Within vdW-DF-cx, a neutral Te vacancy (site 2 of 3) in Zn4STe3 (P1) (32-atom cell) is found to have a calculated largest E$_{g}$ near the Fermi energy of 0.977 eV and a calculated highest occupied to lowest unoccupied eigenvalue gap of 0.977 eV.
Within r2SCAN-L, PtSeTe (#11) (remark: doubtful: it includes the strain energy of another functional's geometry) is found to have an enthalpy of formation of -0.35 eV per atom.
Cu$_{2}$YO$_{4}$ (#88) was studied in r2SCAN meta-GGA, where its enthalpy of formation equals -1.94 eV per atom.
Within DFT-LDA, the (100) surface of Ir2Rh (I4/mmm) (5.4 Å film) is found to have an E$_{vac}$ − E$_{F}$ of 4.87 eV.
Within HSEsol, GeSiCSn (#6) is found to have a density of states within about 0.4 eV of the Fermi energy of 0.108 states/eV per atom.
The (110) surface of ZrTi2Fe3 (P4/mmm) (8.4 Å film) was studied in DFT-LDA, where its net magnetization equals 0.00 Bohr magnetons per atom.
Within HSE06 hybrid DFT, the point defect Sb$_\text{Se}$ in CuGePSe (#160) (1 out of 13) (remark: doubtful: it includes the strain energy of another functional's geometry) is found to have a ΔE$_{sub}$ of 2.08 eV.
Within r2SCAN-L, the point defect Zr$_\text{Ti}$ in Ti$_{2}$Te (#139) (1 out of 18) is found to have a ΔE$_{sub}$ of 0.08 eV.
Within DFT-LDA, a nanosheet of SnCu$_{2}$Br$_{6}$ (#148) (N = 2 layers) is found to have a calculated band gap E$_{g}$ of 0.44 eV.
Within r2SCAN+rVV10, GaMoO$_{3}$ (#15) (remark: not the ground state; doubtful) is found to have a hole conductivity effective mass (directional harmonic mean) of 4.612 m0.
The (001) surface plane of AlBiO$_{3}$ (#54) (film thickness 14.7 Å) was studied in GGA-PBEsol, where its calculated minimum direct band gap equals 2.090 eV.
A sheet of Hf3Ti2Se10 (C2/m) (2 layers) was studied in HISS, where its calculated minimum direct band gap equals 0.992 eV.
Within vdW-DF3-opt2, the (001) surface plane of InCu$_{5}$Au$_{6}$ (#10) (film thickness 19.9 Å) (remark: doubtful: it includes the strain energy of another functional's geometry) is found to have a surface energy per unit area of 1.37 J/m².
The (010) surface plane of SnPdZr (#62) (film thickness 6.8 Å) was studied in rev-vdW-DF2 (remark: doubtful: it includes the strain energy of another functional's geometry), where its surface energy per unit area equals 1.49 J/m².
Within MVS, monoclinic Mg1 Se2 Si1 Te2 Tl2 (C2, no. 5) is found to have a hole conductivity effective mass (directional harmonic mean) of 0.504 m0.
Within r2SCAN meta-GGA, Ca$_{8}$Sr$_{4}$Ba (#12) is found to have a volume of 48.7 Å^3/atom.
SnSr$_{2}$O$_{4}$ (#64) was studied in GGA-PBEsol, where its enthalpy of formation equals -2.48 eV per atom.
Within r2SCAN meta-GGA, the (110) surface of Zr2MnRh (P4/mmm) (9.0 Å film) (remark: doubtful) is found to have a surface energy per unit area of 1.54 J/m².
The point defect Pt$_\text{Ag}$ in Ag$_{4}$Au$_{4}$Pd (#139) (1 out of 12) was studied in vdW-DF3-opt1, where its density of states within about 0.4 eV of the Fermi energy equals 0.305 states/eV per atom.
The point defect Ag$_\text{Cu}$ in InCu$_{4}$Mg (#216) (1 out of 16) was studied in r2SCAN meta-GGA, where its ΔE$_{sub}$ equals 0.41 eV.
The (11-20) surface plane of FeBaO$_{6}$I (#149) (film thickness 7.9 Å) was studied in r2SCAN meta-GGA (remark: not the ground state), where its net magnetization equals 0.41 Bohr magnetons per atom.
The (100) surface plane of tetragonal perovskite NbSrO$_{3}$ (#140) (film thickness 8.5 Å) was studied in HSE06 hybrid DFT, where its E$_{vac}$ − E$_{F}$ equals 2.61 eV.
The point defect Ta$_\text{V}$ in W$_{2}$VGeSi$_{5}$ (#107) (1 out of 4) was studied in r2SCAN+SOC, where its density of states within about 0.4 eV of the Fermi energy equals 0.230 states/eV per atom.
The neutral point defect Al$_\text{Ga}$ (site 2 of 3) in AlGa$_{3}$InP$_{5}$ (#1) (relative to the pure elements, supercell of 40 atoms) was studied in MACE-MPA-0+D3(BJ) (machine-learned potential), where its ΔE$_{f}$ equals -0.33 eV.
Within r2SCAN-L, Y12Ni6Sn (Im-3) is found to have a density of states within about 0.4 eV of the Fermi energy of 0.839 states/eV per atom.
Mg2ZnN2 (I4/mmm) was studied in GAM, where its volume equals 12.5 Å^3/atom.
The (100) surface plane of SnZr$_{2}$Mg (#139) (film thickness 6.5 Å) was studied in GGA-PBEsol, where its density of states within about 0.2 eV of the Fermi energy equals 1.060 states/eV per atom.
The point defect Ga$_\text{Sn}$ in Sn$_{2}$FeNb$_{6}$ (#157) (1 out of 6) was studied in HSE06 hybrid DFT, where its density of states within about 0.4 eV of the Fermi energy equals 0.493 states/eV per atom.
HfSi$_{3}$Ge$_{3}$C$_{7}$ (#8) was studied in PET-OMAD-S (machine-learned potential), where its G$_{Hill}$ equals 107.8 GPa, its isotropic Young's modulus in the Voigt–Reuss–Hill (VRH) scheme equals 270.1 GPa, its maximum phonon frequency at Γ (simulation cell) equals 841.4 1/cm, its mixing enthalpy with respect to Imm2 HfSi$_{6}$C$_{7}$ and Imm2 HfGe$_{6}$C$_{7}$ equals 7.953 meV/atom, its VRH Poisson's ratio equals 0.253 and its longitudinal wave speed c$_{L}$ in a polycrystal equals 7.559 km s⁻¹.
Cs$_{2}$SCl$_{4}$Br$_{2}$ (#139) was studied in GGA-PBEsol, where its bulk modulus K equals 12 GPa.
Within r2SCAN meta-GGA, the point defect Pt$_\text{Co}$ in Heusler Co$_{2}$FeGe (#225) (1 out of 16) is found to have a total magnetic moment per cell of 48.98 Bohr magnetons and a maximum local spin moment of 3.204 Bohr magnetons.
Within r2SCAN meta-GGA, Ga$_{4}$HgAs$_{4}$S (#160) is found to have a CBM effective mass of 0.05 m0.